Simulation summary

Calculations on the reaction [C5H7O2]* + MoO2Cl2 → Cl* + [C5H7O2]MoO2Cl* at a full inhibitor layer of acetylacetone (enol) (bound by Hacac + OH* → C5H7O2* + H2O; 3.0 per nm²), less one molecule per cell, on hydroxylated monoclinic ZrO<sub>2</sub>(-111) with 4.5 bridging OH nm⁻² (in-plane cell area 1.33 nm²) with HSE06-D3(BJ)//r²SCAN+rVV10 (remark: not checked against measurements; the reference layer relaxed to a lower form) yield a ΔE‡ relative to the separated reactants of -0.47 eV, an activation energy from the adsorbed state of 1.19 eV and a reaction energy to the adsorbed products, relative to the separated reactants of -0.77 eV.

Calculations on the reaction MoCl5 → MoCl4* + Cl* at a full inhibitor layer of butylphosphonic acid (bound by BuPO3H2 → PC4H10O3* + ½ H2; 5.4 per nm²) on clean Cu(111) (in-plane cell area 1.48 nm²) with r²SCAN+rVV10 (remark: not checked against measurements; a higher saddle may lie on the way; a lower path may exist; from a constrained structure, not a true saddle; the inhibitors move aside, over an unknown barrier; the top may be a constrained point on the way into the layer) yield a ΔE‡ relative to the separated reactants of 1.82 eV and a shift of the transition-state energy by the inhibitor, inhibited less uninhibited surface, each at its best site of 5.40 eV.

With rev-vdW-DF2 on r²SCAN+rVV10 geometries, we obtain for the reaction Si-N + H2O → Si-OH + H-N of one molecule with one Si-N bond in amorphous SiCN:H with a hydrogen content of 39 at.% (simulation cell Si<sub>36</sub>N<sub>22</sub>C<sub>28</sub>H<sub>54</sub>) (Si bonded to 2 N and 2 C is attacked and N bonded to 1 H and 2 Si leaves, its remaining bonds at 116° and 118° to the one 1.77 Å bond chosen for a low TS) (remark: barely checked against measurements; the glass is a bond-switching model; probably about 0.2 eV too low, to judge by coupled cluster on molecules; leaves out any barrier to the bond's final parting) an E<sub>TS</sub> (vs. free gas + empty glass) of 0.42 eV and an E<sub>TS</sub> − E(lowest state of the molecule beside the bond) of 0.83 eV.

With rev-vdW-DF2//r²SCAN+rVV10, we obtain for the reaction O-H* + Hf(NMe2)4 → O-Hf(NMe2)3* + HNMe2 (Hf(NMe2)4 = tetrakis(dimethylamido)hafnium) on hydroxylated wurtzite ZnO(0001) (5.6 bridging OH/nm²) (in-plane cell area 1.08 nm²) (remark: r2SCAN+rVV10 missed its lab check on barriers; crowded by its periodic images; the polar slab has an unscreened field) a ΔE‡ relative to the separated reactants of -2.50 eV.

With HSE06-D3(BJ)//r²SCAN+rVV10, we obtain for the reaction Mo(C6H6)2 → Mo(C6H6)* + C6H6 on methylated amorphous SiO<sub>2</sub> with 2.8 Si-CH<sub>3</sub>/nm² and 1.4 OH/nm² (model of SiOCH) (in-plane cell area 1.45 nm²) (remark: r2SCAN+rVV10 missed its lab check on barriers; a lower path may exist; a structure isn't fully relaxed; from a constrained structure, not a true saddle; one patch of a glass that a learned potential made; the slab may have a lower form) a ΔE‡ relative to the separated reactants of 0.68 eV.

With rev-vdW-DF2//r²SCAN+rVV10, we obtain for the reaction [C2H3O2]* + RuCp2 → C5H5* + [C2H3O2]Ru(C5H5)* (RuCp2 = bis(cyclopentadienyl)ruthenium) at a full inhibitor layer of acetic acid (bound by AcOH → C2H3O2* + ½ H2; 7.6 per nm²) on clean Ru(0001) (in-plane cell area 1.57 nm²) (remark: not checked against measurements; from a constrained structure, not a true saddle) a ΔE‡ relative to the separated reactants of 6.03 eV and an activation energy from the adsorbed state of 6.34 eV.

Calculations on the reaction Ru(EtCp)2 → C14H17Ru* + H* (by C-H scission; Ru(EtCp)2 = bis(ethylcyclopentadienyl)ruthenium) at a full inhibitor layer of 3-hexyne (bound by hexyne → C6H9* + ½ H2; 3.4 per nm²) on clean W(110) (in-plane cell area 1.48 nm²) with rev-vdW-DF2//r²SCAN+rVV10 (remark: not checked against measurements; an unconfirmed saddle) yield a ΔE‡ relative to the separated reactants of 1.42 eV, an activation energy from the adsorbed state of 2.09 eV and a shift of the transition-state energy by the inhibitor, inhibited less uninhibited surface, each at its best site of 4.88 eV.

Calculations on the reaction [C6H6N]* + HfCl4 → Cl* + [C6H6N]HfCl3 at a full inhibitor layer of aniline (bound by aniline + OH* → C6H6N* + H2O; 4.2 per nm²) on a-HfO<sub>2</sub> with a surface OH coverage of 6.7 per nm² (in-plane cell area 1.19 nm²) with optB88-vdW//r²SCAN+rVV10 (remark: not checked against measurements; from a constrained structure, not a true saddle; one patch of a glass that a learned potential made) yield a ΔE‡ relative to the separated reactants of 0.54 eV and an activation energy from the adsorbed state of 1.18 eV.

With HSE06-D3(BJ)//r²SCAN+rVV10, we obtain for the reaction [C2H4S2]H* + MoCl5 → [C2H4S2]MoCl4* + HCl at a full inhibitor layer of 1,2-ethanedithiol (bound by ethanedithiol + NH2* → C2H5S2* + NH3; 3.4 per nm²) on amorphous Si<sub>3</sub>N<sub>4</sub> with 4.3 NH<sub>2</sub> and 4.3 NH per 100 Å² of surface (in-plane cell area 1.16 nm²) (remark: not checked against measurements; its edge-sharing tetrahedra may be unusually reactive; one patch of a glass that a learned potential made; the reference layer relaxed to a lower form; the slab has a lower form) a ΔE‡ relative to the separated reactants of -0.40 eV, an activation energy from the adsorbed state of 0.80 eV, a reaction energy to the adsorbed products, relative to the separated reactants of -1.14 eV and an E(separated products) − E(separated reactants) of -0.71 eV.

Calculations on the reaction Si-OH + H2O → Si-OH + H2O of one molecule with one Si-OH bond in amorphous Si<sub>36</sub>O<sub>75</sub>H<sub>6</sub> cell representing SiO<sub>2</sub> with one OH per six silicon atoms (lowest obtained in a survey of bonds of the same type) with r²SCAN+rVV10 (remark: barely checked against measurements; the glass is a bond-switching model; probably about 0.2 eV too low, to judge by coupled cluster on molecules) yield an E<sub>TS</sub> (vs. free gas + empty glass) of 0.61 eV.

Calculations on the reaction MoCl5 → MoCl4* + Cl* at a full inhibitor layer of butanethiol (bound by BuSH + OH* → C4H9S* + H2O; 4.1 per nm²), less one molecule per cell, on amorphous WO3 with 4.1 OH per nm² (a model of tungsten's native oxide) (1.46 nm² cell) with HSE06-D3(BJ)//r²SCAN+rVV10 (remark: not checked against measurements; from a constrained structure, not a true saddle; one patch of a glass that a learned potential made) yield a ΔE‡ relative to the separated reactants of -0.12 eV, an activation energy from the adsorbed state of 1.41 eV and a shift of the transition-state energy by the inhibitor, inhibited less uninhibited surface, each at its best site of 0.82 eV.

Calculations on the reaction O-H* + MoOF4 → O-MoOF3* + HF on a-Al<sub>2</sub>O<sub>3</sub> with a surface OH coverage of 7.2 per nm² (in-plane cell area 1.11 nm²) with ωB97M-V//r²SCAN+rVV10 (remark: r2SCAN+rVV10 missed its lab check on barriers; one patch of a glass that a learned potential made; other bonds change too; the slab has a lower form) yield a ΔE‡ relative to the separated reactants of -1.22 eV.